Calculated properties

compound & symmetry & system & theory & result \\
\hline
NaBH4 & P42/nmc & (110) surface & HSE06, as a correction to r²SCAN+rVV10 & ionization energy (HSE06) 7.84 eV; EA (HSE06) 0.25 eV \\
Cd$_{2}$SCl$_{2}$ & P$\bar{3}$m1 & (0001)-oriented surface & HSE06, as a correction to r²SCAN+rVV10 & ionization energy (HSE06) 7.47 eV; hybrid-functional (HSE06) electron affinity at the most stable facet 4.43 eV \\
NaSrTeF & P4/nmm & (001) surface & HSE06, as a correction to r²SCAN & ionization energy (HSE06) 4.13 eV; EA (HSE06) 0.95 eV \\
CrB$_{6}$O$_{12}$ & R$\bar{3}$ & (0001)-oriented surface & HSE06, as a correction to r²SCAN+rVV10 & ionization energy (HSE06) 8.93 eV; hybrid-functional (HSE06) electron affinity at the most stable facet 6.47 eV \\